Simulation summary

Crystal & System & Method & Remark & Arrhenius activation energy of the reaction from the adsorbed state at 250 °C [eV] & log10 of the rate constant from the adsorbed state in s⁻¹ at 250 °C & log10 of the rate constant of the reverse reaction in s⁻¹ at 250 °C & log10 of the reaction probability per impingement at T = 250 °C \\
\hline
methylated amorphous SiO$_2$ with 2.8 Si-CH$_3$/nm² and 1.4 OH/nm² (model of SiOCH) & reaction Ru(chd)(CO)3 → Ru(chd)(CO)2* + CO (Ru(chd)(CO)3 = tricarbonyl(1,3-cyclohexadiene)ruthenium) at a full inhibitor layer of acetic acid (bound by AcOH + OH* → C2H3O2* + H2O; 0.7 per nm²), 1.45 nm² surface unit cell, gas-phase pressure of 10 Pa & transition-state theory on ωB97M-V//r2SCAN+rVV10 & not checked against measurements; an unconfirmed saddle; one patch of a glass that a learned potential made; the slab may have a lower form; with estimated vibrations & 1.37 & 0.6 & 9.9 & -12.5 \\